DFT results

BaScBS4 (No. 11) by r2SCAN meta-GGA (remark: elastically unstable) → stiffness coefficient c44 27.5 GPa, stiffness coefficient c55 26.8 GPa, stiffness coefficient c66 -20.9 GPa, stiffness coefficient c15 -22.4 GPa, stiffness coefficient c25 0.6 GPa, stiffness coefficient c35 0.7 GPa
normal spinel Mg2TiO4 by r2SCAN meta-GGA → Ti 3d orbital occupancy per atom 2.0, occupied Ti 3d band centre relative to the VBM -2.27 eV, O 2p orbital occupancy per atom 5.2, occupied O 2p band centre relative to the VBM -1.60 eV
C17H17NO2S (No. 4) by r2SCAN+rVV10 → N 2p orbital occupancy per atom 3.8, occupied N 2p band centre relative to the VBM -5.97 eV, S 3p orbital occupancy per atom 4.0, occupied S 3p band centre relative to the VBM -2.30 eV
RbNiTc2O8 (No. 12) by r2SCAN+U → DOS(EF) 0.27 per eV per atom
ordered RuTe0.5Se1.5 (No. 6) by r2SCAN+rVV10 → E_f -0.4 eV per atom
Ca5In2Sb6 (No. 55) by r2SCAN+rVV10 → occupied Sb 5p band centre relative to the VBM -2.20 eV
CaGaAl (No. 186) by r2SCAN meta-GGA → Ga quadrupolar coupling magnitude 16.7 MHz, Ga NQR frequency ν_NQR (highest line) 8.37 MHz, principal EFG component Vzz at the Al site 1.71 ×10²¹ V/m², EFG asymmetry (Al) 0.00, Al quadrupolar coupling magnitude 6.04 MHz, Al NQR frequency ν_NQR (highest line) 1.81 MHz
Rb3SrMg2F9 (P-3m1) by r2SCAN shifted to the HSE06 gap → zero-frequency electronic refractive index 1.44, high-frequency relative permittivity 2.09, index of refraction at 589 nm 1.45, optical birefringence (λ → ∞) 0.002, double refraction for 589 nm light 0.003, Abbe number 110
Y3CuS2 (Immm) by r2SCAN meta-GGA → stiffness coefficient c11 137 GPa, stiffness coefficient c12 39.4 GPa, stiffness coefficient c13 72.8 GPa, stiffness coefficient c22 170 GPa, stiffness coefficient c23 39.1 GPa, stiffness coefficient c33 136 GPa
BaCu2GeS4 (No. 121) by r2SCAN meta-GGA (remark: elastically unstable) → stiffness coefficient c11 70.8 GPa, stiffness coefficient c12 84.8 GPa, stiffness coefficient c13 48.4 GPa, stiffness coefficient c33 63.1 GPa, stiffness coefficient c44 20.6 GPa, stiffness coefficient c66 32.5 GPa
Sc8CTe4Se3 (No. 166) by r2SCAN meta-GGA (remark: metallic, and in good metals electrons carry most of the heat) → ratio of bulk modulus to shear modulus 1.56, longitudinal wave velocity 5.30 km s⁻¹, vt 3.12 km s⁻¹, Debye velocity 3.45 km s⁻¹, Debye temperature (ΘD) 368 K, κph,min 0.82 W/m·K
Cs2Ca(TeO3)2 (R-3m) by r2SCAN meta-GGA → O quadrupolar coupling magnitude 6.34 MHz, O NQR frequency ν_NQR (highest line) 1.90 MHz
ZrFe2B2 (No. 139) by r2SCAN meta-GGA → average Bader volume of Zr 11.7 Å3, average Bader volume of Fe 10.7 Å3, average Bader volume of B 10.1 Å3
Y5PdTe4 (No. 87) by r2SCAN+rVV10 → volume 28 Å^3/atom
ordered Cs1.5Na0.5HgH4 (No. 164) by r2SCAN meta-GGA → electron eff. mass (ab plane) 0.33 m₀, me*[001] 2.7 m₀
ScFe4B4 (No. 11) by r2SCAN meta-GGA → Sc 3d orbital occupancy per atom 1.8, EF-referenced center of mass of the occupied Sc 3d partial DOS -2.87 eV, Fe 3d orbital occupancy per atom 6.8, EF-referenced center of mass of the occupied Fe 3d partial DOS -2.75 eV, B 2p orbital occupancy per atom 2.7, EF-referenced center of mass of the occupied B 2p partial DOS -4.57 eV